Within r2SCAN, ZnSr₂P₂ (Ibam, No. 72) is found to have a formation energy of -1.12 eV per atom. Within r2SCAN, Ni₃Si (I4̄, No. 82) is found to have a formation energy of -0.36 eV per atom. In the lab, Ni3Si (Pm-3m) shows a formation enthalpy of -149 kJ/mol (298 K). Sn₁₂BeBa₇O₃₂ (Cm, No. 8) was studied in r2SCANh, where its formation energy equals -2.23 eV per atom. Within r2SCAN, PbNd2Si2S8 (Cc) is found to have a formation energy of -1.44 eV per atom. YIn3N4 (Cm) was studied in r2SCAN, where its formation energy equals -0.47 eV per atom. Within r2SCAN+rVV10, HgSc₃O (Pm3̄m, No. 221) is found to have a formation energy of -1.67 eV per atom. Zn₃PdSc₄ (P4/mmm, No. 123) was studied in r2SCAN, where its formation energy equals -0.54 eV per atom. Within r2SCAN, Ir₂Ba₃O₉ (R3̄m, No. 166) is found to have a formation energy of -1.90 eV per atom. Within r2SCAN+rVV10, Ag2CdSnS4 (I-42m) is found to have a formation energy of -0.43 eV per atom. In the lab, Ag2CdSnS4 (phase not stated) shows a formation enthalpy of -383.3 kJ/mol (298 K). In₃AsS₂ (Immm, No. 71) was studied in r2SCAN, where its formation energy equals -0.49 eV per atom. Cr2Rh3 (I4/mmm) was studied in r2SCAN+rVV10, where its formation energy equals -0.12 eV per atom. Within r2SCAN, HfGdN₂ (R3̄m, No. 166) is found to have a formation energy of -1.90 eV per atom.